1. loss of one H atom from adsorbed CH₃CH₂OH to the Rh(111) surface, leaving CH₂CH₂OH* and H*, at a CH₂CHCH₂ precoverage of 3.0 per nm², lateral cell area: 1.01 nm²: optB88-vdW//rev-vdW-DF2 (remark: the same calculation in rev-vdW-DF2 missed its lab check on clean surfaces' barriers; it binds differently on the clean surface) energy of the transition state less that on the clean surface, both relative to the gas 0.38 eV